substrate-free film of 6 cation layers cut parallel to (100) from crystalline TiO<sub>2</sub> of the α-PbO<sub>2</sub> structure type (Pbcn), indexed on a 4.5 × 5.5 × 4.9 Å cell, bare | r²SCAN+rVV10 (remark: not checked against measurements) | spacing between cation layers 1 and 2 (counted from the surface, mean of both faces) 2.239 Å | spacing between cation layers 2 and 3 (counted from the surface, mean of both faces) 2.256 Å | spacing between cation layers 3 and 4 (counted from the surface, mean of both faces) 2.262 Å
a free-standing (001) film of 6 cation layers cut from tetragonal (P42/nmc) Hf0.5Zr0.5O2, indexed on a 3.6 × 3.6 × 5.2 Å cell, Hf and Zr in alternate planes, at +1.5% biaxial strain, bare, held to its symmetry | r²SCAN+rVV10 (remark: not checked against measurements; keeps its phase only while its symmetry is held) | spacing between cation layers 1 and 2 (counted from the surface, mean of both faces) 2.619 Å | spacing between cation layers 2 and 3 (counted from the surface, mean of both faces) 2.599 Å | spacing between cation layers 3 and 4 (counted from the surface, mean of both faces) 2.590 Å
unsupported (0001) nanosheet of 6 cation layers taken from the wurtzite polymorph of ZnO (P6_3mc), 2×2 cell, with 2 × (NH2⁻ added on the positive face and H⁺ added on the negative face) per 36 Å² cell | r²SCAN+rVV10 (remark: not checked against measurements) | spacing between cation layers 1 and 2 (counted from the polarization's positive face) 2.627 Å | spacing between cation layers 2 and 3 (counted from the polarization's positive face) 2.601 Å | spacing between cation layers 3 and 4 (counted from the polarization's positive face) 2.608 Å | spacing between cation layers 4 and 5 (counted from the polarization's positive face) 2.608 Å | spacing between cation layers 5 and 6 (counted from the polarization's positive face) 2.614 Å
slab model of the orthorhombic Pca21 ZrO<sub>2</sub> (101) surface (free-standing, 8 cation layers), polar axis c, with 1 × (O²⁻ added on the positive face and O²⁻ taken off on the negative face) per 37 Å² cell | r²SCAN+rVV10 (remark: not checked against measurements) | spacing between cation layers 1 and 2 (counted from the polarization's positive face) 1.661 Å | spacing between cation layers 2 and 3 (counted from the polarization's positive face) 1.841 Å | spacing between cation layers 3 and 4 (counted from the polarization's positive face) 1.771 Å | spacing between cation layers 4 and 5 (counted from the polarization's positive face) 1.826 Å | spacing between cation layers 5 and 6 (counted from the polarization's positive face) 1.801 Å | spacing between cation layers 6 and 7 (counted from the polarization's positive face) 1.860 Å
β-Ga<sub>2</sub>O<sub>3</sub> film (C2/m phase, (100) orientation, free-standing, 6 cation layers), indexed on a 12.2 × 3.0 × 5.8 Å cell, 2×1 cell, with 2 HF taken up on each face per 35 Å² cell | r²SCAN+rVV10 (remark: not checked against measurements) | spacing between cation layers 1 and 2 (counted from the surface, mean of both faces) 2.969 Å | spacing between cation layers 2 and 3 (counted from the surface, mean of both faces) 2.982 Å | spacing between cation layers 3 and 4 (counted from the surface, mean of both faces) 2.969 Å
unsupported (0001) nanosheet of 6 cation layers taken from the wurtzite polymorph of AlN (P6_3mc), bare | r²SCAN+rVV10 (remark: not checked against measurements; it may have no barrier to the lower form; only metastable) | spacing between cation layers 1 and 2 (counted from the polarization's positive face) 2.490 Å | spacing between cation layers 2 and 3 (counted from the polarization's positive face) 2.445 Å | spacing between cation layers 3 and 4 (counted from the polarization's positive face) 2.444 Å | spacing between cation layers 4 and 5 (counted from the polarization's positive face) 2.450 Å | spacing between cation layers 5 and 6 (counted from the polarization's positive face) 2.441 Å
free-standing rock-salt (Fm-3m) GaN(110) slab with 16 cation layers, bare | r²SCAN+rVV10 (remark: not checked against measurements) | spacing between cation layers 1 and 2 (counted from the surface, mean of both faces) 1.490 Å | spacing between cation layers 2 and 3 (counted from the surface, mean of both faces) 1.696 Å | spacing between cation layers 3 and 4 (counted from the surface, mean of both faces) 1.772 Å | spacing between cation layers 4 and 5 (counted from the surface, mean of both faces) 1.375 Å | spacing between cation layers 5 and 6 (counted from the surface, mean of both faces) 1.550 Å | spacing between cation layers 6 and 7 (counted from the surface, mean of both faces) 1.457 Å
free-standing (100) slab of tetragonal (P42/nmc) HfO<sub>2</sub> with 8 cation layers, indexed on a 3.6 × 3.6 × 5.2 Å cell, with 3 HF taken up on each face per 37 Å² cell | r²SCAN+rVV10 (remark: not checked against measurements; it may have no barrier to the lower form; only metastable) | spacing between cation layers 1 and 2 (counted from the surface, mean of both faces) 1.675 Å | spacing between cation layers 2 and 3 (counted from the surface, mean of both faces) 1.845 Å | spacing between cation layers 3 and 4 (counted from the surface, mean of both faces) 1.770 Å | spacing between cation layers 4 and 5 (counted from the surface, mean of both faces) 1.791 Å
free-standing (11-20)-cut membrane of corundum-structured Al<sub>2</sub>O<sub>3</sub> (R-3c) comprising 6 cationic layers, indexed on a 4.8 × 4.8 × 13.0 Å cell, with 2 HF taken up on each face per 36 Å² cell | r²SCAN+rVV10 (remark: not checked against measurements) | spacing between cation layers 1 and 2 (counted from the surface, mean of both faces) 2.386 Å | spacing between cation layers 2 and 3 (counted from the surface, mean of both faces) 2.375 Å | spacing between cation layers 3 and 4 (counted from the surface, mean of both faces) 2.376 Å
a free-standing (01-11) film of 4 cation layers cut from hexagonal (P-3m1) La2O3, indexed on a 3.9 × 3.9 × 6.1 Å cell, bare | r²SCAN+rVV10 (remark: not checked against measurements) | spacing between cation layers 1 and 2 (counted from the surface, mean of both faces) 2.920 Å | spacing between cation layers 2 and 3 (counted from the surface, mean of both faces) 3.014 Å
freestanding (100)-oriented rutile SnO<sub>2</sub> (P42/mnm) film 6 cation layers thick, 2×1 cell, with 2 HCl taken up on each face per 30 Å² cell | r²SCAN+rVV10 (remark: not checked against measurements) | spacing between cation layers 1 and 2 (counted from the surface, mean of both faces) 2.386 Å | spacing between cation layers 2 and 3 (counted from the surface, mean of both faces) 2.379 Å | spacing between cation layers 3 and 4 (counted from the surface, mean of both faces) 2.378 Å
a free-standing (110) film of 4 cation layers cut from rutile (P42/mnm) GeO2, at +2% biaxial strain, bare | r²SCAN+rVV10 (remark: not checked against measurements) | spacing between cation layers 1 and 2 (counted from the surface, mean of both faces) 3.126 Å | spacing between cation layers 2 and 3 (counted from the surface, mean of both faces) 3.101 Å
free-standing rock-salt (Fm-3m) MgO(100) slab with 8 cation layers, 2×2 cell, with 1 × (O added as a peroxide) on each face per 35 Å² cell | r²SCAN+rVV10 (remark: not checked against measurements) | spacing between cation layers 1 and 2 (counted from the surface, mean of both faces) 2.140 Å | spacing between cation layers 2 and 3 (counted from the surface, mean of both faces) 2.091 Å | spacing between cation layers 3 and 4 (counted from the surface, mean of both faces) 2.095 Å | spacing between cation layers 4 and 5 (counted from the surface, mean of both faces) 2.094 Å